{"formula": "NaIBr2", "sg": "P63/mmc", "case": "(11-20) surface, 11.5 Å film", "xc": "HSE06", "mean distance to the nearest neighbour [Å]": 2.769, "distance between the film's outermost nuclei [Å]": 9.484, "shortest distance between two atoms [Å]": 2.696}
{"formula": "intermetallic CaZr4Zn5", "sg": "P4/mmm", "case": "(110) surface, 9.5 Å film", "xc": "r2SCAN", "mean distance to the nearest neighbour [Å]": 2.834, "distance between the film's outermost nuclei [Å]": 8.167, "shortest distance between two atoms [Å]": 2.735}
{"formula": "ordered Mg0.4Cd0.6Te", "sg": "C2", "case": "(100) surface, 20.4 Å film", "xc": "r2SCAN", "mean distance to the nearest neighbour [Å]": 2.757, "distance between the film's outermost nuclei [Å]": 20.17, "shortest distance between two atoms [Å]": 2.609}
{"formula": "Cr4AlGeC2", "sg": "P-6m2", "case": "(11-20) surface, 4.3 Å film", "xc": "r2SCAN", "mean distance to the nearest neighbour [Å]": 2.088, "distance between the film's outermost nuclei [Å]": 2.956, "shortest distance between two atoms [Å]": 1.918}